K2Te3 [#62]
functional: PBE+D3(BJ)
hole mass (harmonic mean over directions): 1.262 m_e

θ-Al2O3, -1.6% uniaxial strain along [010]
functional: DFT (LDA)
hole mass (harmonic mean over directions): 3.760 m_e
energy relative to the unstrained cell: 2.878 meV/atom
uniaxial stress, positive in tension: -6.057 GPa

ScCu2InO4 [#164], +2% uniaxial strain along [1-100]
functional: DFT-PBE
remark: doubtful
hole mass (harmonic mean over directions): 2.708 m_e

In2Al2AsSb3 [#25]
functional: LDA (VWN)
remark: doubtful: the gap is so narrow that the bands may be inverted
hole mass (harmonic mean over directions): 0.050 m_e

Cd4MgSe2Te3 [#44]
functional: DFT-PBEsol
hole mass (harmonic mean over directions): 0.203 m_e

Sc6SSe4Te4, sheet
functional: DFT-PBEsol
remark: doubtful: the gap is so narrow that the bands may be inverted
hole mass (harmonic mean over directions): 0.231 m_e

ordered Ge1.5Si1.5N4 [#5], +1.2% uniaxial strain along [100]
functional: DFT-PBE
remark: doubtful
hole mass (harmonic mean over directions): 1.436 m_e

Cd2SiGeO6 [#146]
functional: DFT-PBE
remark: doubtful
hole mass (harmonic mean over directions): 2.381 m_e